DFT results

[DFT (PBEsol)] orthorhombic CaCuO₂ (calcium copper oxide) (space group Cmmm, #65), (110)-oriented surface, 8.1 Å thick film: work function Φ = 5.84 eV
[HSEsol] cubic Ti₄SnTe₈ (titanium tin telluride) (space group F4̄3m, #216), (001)-oriented surface, 5.6 Å thick film (remark: doubtful: this k-mesh is coarse for a metal): VBM depth below vacuum = 5.17 eV
[hybrid DFT (HSE06)] trigonal AgCuF₆ (silver copper fluoride) (space group P312, #149): computed maximum gap around the Fermi energy = 2.269 eV, computed HOMO-LUMO gap = 2.269 eV, largest atomic spin magnetic moment = 1.252 Bohr magnetons
[DFT (PBEsol)] monoclinic YAgS₂ (yttrium silver sulfide) (space group C2, #5): polycrystalline transverse sound velocity = 2.317 km/s, θ_D from the mean sound velocity = 279.6 K